Computed values

LAK on r2SCAN geometries predicts that an O atom (neighbours Zn at 1.90 Å (which has 4 O), Zn at 1.92 Å (4 O), Zn at 1.96 Å (4 O), Zn at 2.34 Å (4 O); 2.35 Å from the defect) at an O vacancy (charge 0; the missing O was bonded to 1 Ga and 3 Zn; nearest metals Zn at 1.5 Å, Ga at 1.6 Å, Zn at 2.0 Å, Zn at 2.7 Å and Zn at 3.5 Å) in a-InGaZnO (In:Ga:Zn = 1:3:6) (remark: such values missed their lab check; a learned potential made the glass) has a NQCC C_Q for ¹⁷O of 1.65 MHz and an EFG tensor asymmetry of 0.49.

r²SCAN predicts that a Ga atom (bonded to 4 O; 3.81 Å from the defect) at an O vacancy (charge 0; the missing O was bonded to 3 In and 1 Zn; nearest metals In at 1.7 Å, Zn at 1.8 Å, In at 2.1 Å, In at 2.6 Å and Zn at 3.5 Å) in a-InGaZnO (In:Ga:Zn = 2:1:2) (remark: such values missed their lab check; a learned potential made the glass) has a ⁷¹Ga quadrupolar coupling constant C_Q of -16.3 MHz and an EFG tensor asymmetry of 0.85.

RPBE ΔSCF on r2SCAN+rVV10 geometries gives a Br atom (bonded to Si, and to Ru of the surface; one of 3 alike) of intact adsorbed SiBr4 on Ru(0001) with a quarter monolayer of atomic oxygen adsorbed at hcp hollows in a (2×2) arrangement (θ = 0.99 nm⁻²) (remark: not checked against measurements; at best metastable, as a reacted form is lower) a Br 3d5/2 binding energy shift relative to Br bonded to Si in gas-phase SiBr4 (work function of the adsorbate-free surface added) of -2.10 eV.

GGA-PBEsol predicts that Al_Zn-V_Zn in zinc-blende ZnS [No. 216] (in the lowest-energy configuration along its migration path) (remark: not checked against measurements) has a minimum eigenvalue of the elastic dipole tensor P(q = -1), electron chemical potential at the VBM (positive for a defect that expands the host) of -5.4 eV, an intermediate principal component of the defect elastic dipole in charge state -1, Fermi energy at the valence-band maximum, positive for a defect that expands the host of -5.3 eV and a largest principal value of the elastic dipole tensor in charge state -1 with the Fermi level at the VBM (positive for lattice expansion) of -4.9 eV.

rev-vdW-DF2 predicts that Nb(CH3)3Cl2 adsorbed on a silicon-terminated NbSi2(10-12) slab precovered with 5.2 iodine atoms per nm² (simulation cell of 1.53 nm² in the surface plane) has a q_ads (Bader) of -0.02 e, a change in work function due to adsorption of -0.19 eV and a highest harmonic wavenumber of the adsorbate of 3038 cm^-1.

HSE06 on r2SCAN geometries gives an O atom (bonded to 2 Ga and 1 Zn; 3.76 Å from the defect) at an O vacancy (charge 0; the missing O was bonded to 2 Ga and 1 Zn; nearest metals Ga at 1.4 Å, Zn at 1.9 Å, Ga at 2.0 Å, Ga at 3.3 Å and Ga at 3.4 Å) in amorphous Ga-Zn-O with Ga:Zn = 1:1 (remark: such values missed their lab check; a learned potential made the glass) a NQCC C_Q for ¹⁷O of 5.61 MHz.

LDA gives anatase TiO2 with 2 Y for Ti and 1 O vacancy in 12 formula units (lowest arrangement found, stress-free, space group P1, the ideal anatase cell's axes a ≤ b) (remark: the same calculation in r2SCAN+rVV10 missed its lab check; the cell is polar, so this may be a frozen ferroelectric's response) a ratio of the soft-mode dielectric strength to the ionic permittivity along c of 0.14.

r²SCAN gives vacancy-compensated Mg-doped HfO2 in the antipolar Pbca structure, 3.12% Mg on cation sites, 1.56% V_O on O sites (lattice-matched to the polar phase's (001) plane under +2% biaxial strain, own minimum-energy orientation, cation disorder from a single Hf31MgO63 SQS) (remark: not checked against measurements) a shortest pseudocubic lattice parameter of 4.936 Å, an intermediate pseudocubic lattice parameter of 5.128 Å and a maximum pseudocubic lattice parameter of 5.344 Å.

r2SCAN+rVV10 gives the band of the rock of CH3 bonded to C (mixed with the rock of CH3 bonded to N; C-C stretch of CH3 bonded to C; the highest in wavenumber of 3 such; 2 modes per cell) at the reacting site after the step Ge-H* + Hf(NEtMe)4 → Ge-Hf(NEtMe)3* + HNEtMe on 2×1-reconstructed (100) face of germanium with one hydrogen atom chemisorbed on every dimer atom (lateral cell size 1.3 nm²) (remark: the product may have lower forms) a mean harmonic wavenumber weighted by IR intensity of 1089 cm^-1.

r2SCAN + Landauer transport predicts that the bcc W Σ3 (112)[1-10] coherent twin boundary with Mg at the boundary (sitting substitutionally on W positions, solute excess counted as 1.36 solute atoms per nm²) (remark: this method missed its lab check on pure metals' clean boundaries; the functionals differ widely on the added resistance; may not be converged) has an increase in resistance-area product over the clean boundary of 0.205 fΩ m², a resistance–area product (RA) of 1.20 fΩ m², a mean electron reflection probability of 50.2 % and a Landauer G/A of 0.4177 ×10¹⁵ S/m².

rev-vdW-DF2 predicts that CH3CH2I adsorbed on a (110) molybdenum surface already carrying 2.3 acetylacetonate groups per square nanometer (1.75 nm² cell, acac: acetylacetonate) (remark: this method missed its lab check on clean surfaces; the layer has a lower arrangement that the search missed) has a surface binding energy of the adsorbate, E_b (negative if bound) of -0.96 eV.

HSE06 ΔSCF on r2SCAN geometries predicts that Y_La-V_O in A-type lanthanum(III) oxide (charge 0, on the O site with 6 La at 2.73 Å, atom: O with 5 La at 2.68 to 2.75 Å and 1 Y at 2.80 Å, 2.8 Å from the defect) (remark: such values missed their lab check) has an O 1s BE shift referenced to the same crystallographic site in the pristine host of -0.08 eV and a ΔE_B(O 1s) relative to the perfect-crystal O site average of -0.34 eV.

LAK on r2SCAN geometries predicts that an O atom (bonded to 2 Ga and 1 Zn; 3.87 Å from the defect) at an O vacancy holding one H (charge -1; as H on metal; the missing O was bonded to 3 Ga; nearest metals Ga at 1.6 Å, Ga at 1.7 Å, Ga at 2.1 Å, Ga at 3.2 Å and Ga at 3.6 Å) in amorphous Ga-Zn oxide (Ga:Zn = 5:1) (remark: such values missed their lab check; a learned potential made the glass; metals trap two of the electrons) has a NQCC C_Q for ¹⁷O of 4.08 MHz.

PBEsol at r2SCAN's lattice predicts that C_Al-C_O in sapphire (aluminium oxide) (charge 0, C1 symmetry, local vibrational mode: the highest of 3, shared by the defect's C and C) (remark: its lab check passed, but had no case like this) has a harmonic vibrational wavenumber of 1510 cm^-1.

HSE06 (relaxed in HSE06) + transition-state theory with r2SCAN prefactors predicts that interstitial H in amorphous In-W-Zn-O with an In:W:Zn atomic ratio of 3:1:2 (155-atom supercell, sample 3) (remark: a learned potential made the glass; the activation energy is too high, to judge by measurements on In-Ga-Zn oxides) has an activation energy of the defect's diffusivity at charge +1, 100 to 400 °C of 1.23 eV and a log10 D_0 (cm²/s), q = +1, 100–400 °C of -1.5.

HSE predicts that an O2 molecule at an interstitial site in amorphous InGaZnO with an In:Ga:Zn ratio of 1:3:2 (void-adjacent site average) (remark: a learned potential made the glass; not checked against measurements; it may sooner change its charge at most sites; a lower hop is often missed; one hop doesn't show how mobile it is; the sites that gave a value needn't be typical) has a minimum energy barrier for one O2 hop to another site at charge 0 of 1.86 eV.

r²SCAN gives asymmetric high-angle Σ27 GB in fcc Ir (35.4°) with (1 -4 1) and (-11 -4 5) terminating planes and interstitial O (MLIP stability rank 40/123 (rank 1 most stable), solute coverage 1.06 atoms/nm²) (remark: the solute changed the boundary's structure) a nearest-neighbor O-Ir distance (shortest) of 2.02 Å, a net Bader charge of the O solute atom of -0.91 e and a V_Voronoi(O solute) of 13.0 Å^3.

r²SCAN gives F-43m GaAs containing 6.9×10²⁰ cm⁻³ of Mn_Ga defects (3.12% of Ga sites) (periodic dopant array, charge state q = 0, cell fixed to the undoped r2SCAN lattice, local symmetry -43m) (remark: not checked against measurements) a (E_VBM − E_F)_SOC − (E_VBM − E_F)_noSOC for the rigid-band pristine host with the same number of holes of 0.097 eV.

HSE gives C_O-Nb_Hf in baddeleyite-type hafnium dioxide (ground-state structure at each charge state q) (remark: the supercell may bias an open shell's anisotropy; not checked against measurements) a minimum eigenvalue of the elastic dipole tensor P(q = +2), electron chemical potential at the VBM (positive for a defect that expands the host) of -3.1 eV, an intermediate principal component of the defect elastic dipole in charge state +2, Fermi energy at the valence-band maximum, positive for a defect that expands the host of 2.2 eV and a largest principal value of the elastic dipole tensor in charge state +2 with the Fermi level at the VBM (positive for lattice expansion) of 5.6 eV.

RPBE + transition-state theory with a kT/h prefactor predicts that a Si dangling bond (backed by three Si) near the interface of SiO2 on Si(001) (model 3) (0.8 Å into the Si from interface 2, total charge 0, reaction: Si• + HF → Si-F + H) (remark: one path at one site in one model; the released atom ends up bonded, not free; the products have a lower arrangement; not checked against measurements) has a common logarithm of the zero-point-corrected back-reaction rate in s⁻¹ at 125 °C of -1.1 and a common logarithm of the zero-point-corrected back-reaction rate in s⁻¹ at 400 °C of 4.9.

r²SCAN predicts that Ni hopping between interstitial positions in titanium monosilicide [No. 62] (setting with b shortest and a longest) (remark: not checked against measurements) has an energy barrier for migration parallel to [010] of 2.06 eV, a migration barrier in all three dimensions of 2.26 eV and a solution energy at the highest saddle point, relative to bulk Ni of 3.49 eV.

optB88-vdW on rev-vdW-DF2 geometries gives an ordered monolayer of the amine C6H7N (R-NH2 → RNH2*, R = phenyl) on bare tetragonal SrTiO3(001), SrO-ended (2.2 molecules per nm², 2 per cell) (remark: this kind of calculation missed its lab check; such changes were mostly too negative; protons moved, so the layer isn't quite the equation's product) a Φ_coated − Φ_uncoated (step in E_vac at zero band bending) of 0.95 eV.

PBEsol ΔSCF on r2SCAN+rVV10 geometries gives an O atom (in C4H12NOSi; bonded to H and Si; accepting an H bond from O, donating an H bond to O) of the adsorbed product of the step O-SiH2(NHtBu)* + OH → O-SiH(NHtBu)(OH)* + H (earlier: SiH2(NHtBu)2 binds at O-H and loses NHtBu as tBuNH2) on low-cristobalite SiO2 (101) facet terminated by single silanols at 4.9/nm² (θ = 0.61 nm⁻²) (remark: not checked against measurements; the product may have lower forms) an O 1s binding energy shift relative to O bonded to 2 H in gas-phase H2O of -1.91 eV.

PBEsol on rescaled r2SCAN geometries predicts that an extra Cl atom in amorphous W2C (in one cell, at the most stable site, with nearby atoms W 2.38, W 2.44, W 2.47, W 2.82, W 3.04, W 3.04 Å away, without zero-point energy) (remark: not checked against measurements; a most stable site has a host atom moved to another place, and a lower one may have been missed; a learned potential made the glass) has an E_sol (most stable site, per atom, vs. Cl2 gas) of 1.56 eV.